Computed values

tetragonal Sn<sub>3</sub>PdSr (I4mm, #107); DFT-r2SCAN; bulk modulus B<sub>0</sub> 64 GPa
tetragonal Zr<sub>4</sub>CaN<sub>5</sub> (I4/m, #87); DFT-r2SCAN; bulk modulus B<sub>0</sub> 232 GPa